First-principles data

a collision-limit estimate on CCSD(T)//PBE0-D3(BJ) run on gas-phase reaction SnH3(NHtBu) → SnH3 + NHtBu (remark: not checked against measurements) finished: log10 of an upper bound on the high-pressure rate constant in s⁻¹ (200 °C) = -13.0, log10 of an upper bound on the high-pressure rate constant in s⁻¹ (300 °C) = -7.5, log10 of an upper bound on the high-pressure rate constant in s⁻¹ (400 °C) = -3.6
a collision-limit estimate on r2SCAN-D4//PBE0-D3(BJ) run on gas-phase reaction Fe(CO)4(SMe2) → Fe(CO)3(SMe2) + CO (remark: not checked against measurements; a ground state's spin is unsure) finished: log10 of an upper bound on the high-pressure rate constant in s⁻¹ (200 °C) = 1.7, log10 of an upper bound on the high-pressure rate constant in s⁻¹ (300 °C) = 4.9, log10 of an upper bound on the high-pressure rate constant in s⁻¹ (400 °C) = 7.1
a collision-limit estimate on r2SCAN-D4//PBE0-D3(BJ) run on the gas-phase reaction W(CO)5(OH2) → W(CO)5 + H2O (remark: not checked against measurements) finished: log10 of an upper bound on the high-pressure rate constant in s⁻¹ (200 °C) = 6.6, log10 of an upper bound on the high-pressure rate constant in s⁻¹ (300 °C) = 8.3, log10 of an upper bound on the high-pressure rate constant in s⁻¹ (400 °C) = 9.5
a collision-limit estimate on PBE0-D3(BJ) run on gas-phase reaction Zn(iPr-amd)2 → Zn(iPr-amd) + iPr-amd, iPr-amd: N,N'-diisopropylacetamidinato (remark: not checked against measurements) finished: log10 of an upper bound on the high-pressure rate constant in s⁻¹ (200 °C) = -18.9, log10 of an upper bound on the high-pressure rate constant in s⁻¹ (300 °C) = -11.8, log10 of an upper bound on the high-pressure rate constant in s⁻¹ (400 °C) = -6.8
a collision-limit estimate on ωB97M-V//PBE0-D3(BJ) run on gas-phase reaction WF5(NiPr2) → WF5 + NiPr2 (remark: not checked against measurements; unsure, as CCSD(T) disagrees) finished: log10 of an upper bound on the high-pressure rate constant in s⁻¹ (200 °C) = -9.5, log10 of an upper bound on the high-pressure rate constant in s⁻¹ (300 °C) = -4.2, log10 of an upper bound on the high-pressure rate constant in s⁻¹ (400 °C) = -0.5
a collision-limit estimate on PBE0-D3(BJ) run on gas-phase reaction Zr(tBu)(NMe2)3 → Zr(NMe2)3 + tBu (remark: not checked against measurements) finished: log10 of an upper bound on the high-pressure rate constant in s⁻¹ (200 °C) = -6.3, log10 of an upper bound on the high-pressure rate constant in s⁻¹ (300 °C) = -1.7, log10 of an upper bound on the high-pressure rate constant in s⁻¹ (400 °C) = 1.6
a collision-limit estimate on r2SCAN-D4//PBE0-D3(BJ) run on gas-phase reaction GeMe3(iPr-amd) → GeMe3 + iPr-amd, iPr-amd: N,N'-diisopropylacetamidinato (remark: not checked against measurements) finished: log10 of an upper bound on the high-pressure rate constant in s⁻¹ (200 °C) = -11.0, log10 of an upper bound on the high-pressure rate constant in s⁻¹ (300 °C) = -5.4, log10 of an upper bound on the high-pressure rate constant in s⁻¹ (400 °C) = -1.5
a collision-limit estimate on ωB97M-V//PBE0-D3(BJ) run on gas-phase reaction AgCl(N2) → AgCl + N2 (remark: not checked against measurements; at the collision or kT/h limit) finished: log10 of an upper bound on the high-pressure rate constant in s⁻¹ (400 °C) = 13.1
a collision-limit estimate on r2SCAN-D4//PBE0-D3(BJ) run on gas-phase reaction P(OH) → P + OH (remark: not checked against measurements) finished: log10 of an upper bound on the high-pressure rate constant in s⁻¹ (200 °C) = -25.2, log10 of an upper bound on the high-pressure rate constant in s⁻¹ (300 °C) = -18.1, log10 of an upper bound on the high-pressure rate constant in s⁻¹ (400 °C) = -13.1
a collision-limit estimate on ωB97M(2)//PBE0-D3(BJ) run on gas-phase reaction SnH3(hmds) → SnH3 + hmds, hmds: bis(trimethylsilyl)amido (remark: not checked against measurements) finished: log10 of an upper bound on the high-pressure rate constant in s⁻¹ (200 °C) = -18.4, log10 of an upper bound on the high-pressure rate constant in s⁻¹ (300 °C) = -11.8, log10 of an upper bound on the high-pressure rate constant in s⁻¹ (400 °C) = -7.2
a collision-limit estimate on ωB97M(2)//PBE0-D3(BJ) run on gas-phase reaction Zr(NMe2)3(dmae) → Zr(NMe2)3 + dmae, dmae: 2-dimethylaminoethoxo (remark: not checked against measurements) finished: log10 of an upper bound on the high-pressure rate constant in s⁻¹ (200 °C) = -36.5, log10 of an upper bound on the high-pressure rate constant in s⁻¹ (300 °C) = -26.5, log10 of an upper bound on the high-pressure rate constant in s⁻¹ (400 °C) = -19.4
a collision-limit estimate on r2SCAN-D4//PBE0-D3(BJ) run on gas-phase reaction CrBr3 → CrBr2 + Br (remark: not checked against measurements) finished: log10 of an upper bound on the high-pressure rate constant in s⁻¹ (200 °C) = -11.7, log10 of an upper bound on the high-pressure rate constant in s⁻¹ (300 °C) = -6.7, log10 of an upper bound on the high-pressure rate constant in s⁻¹ (400 °C) = -3.2